DFT results

## wurtzite AlN, Sr on the Al site, charge +1, spin 1, about Cs symmetry, nucleus: Sr with 5 N at 2.28 to 2.90 Å, part of the defect, 2.3 Å from the atom with the most spin
PBEsol on HSE06 geometries results
remark: the isotropic part lacks core polarization
⁸⁷Sr Fermi contact constant a: 14.1 MHz
axial hyperfine constant b(⁸⁷Sr) (with A∥ = a + 2b): -4.66 MHz

## ferroelectric orthorhombic HfO<sub>2</sub>, pair made of H at an interstitial site and Sr on the Hf site, charge 0, spin 1/2, about C1 symmetry, nucleus: Sr with 7 O at 2.32 to 2.49 Å and 1 H at 2.41 Å, part of the defect, 2.32 Å from the atom with the most spin
DD-PBE0 on HSE06 geometries results
remark: this charge is never the stable one; the electron may be partly the host's own; the isotropic part lacks core polarization
⁸⁷Sr Fermi contact constant a: -20.1 MHz
axial hyperfine constant b(⁸⁷Sr) (with A∥ = a + 2b): -7.15 MHz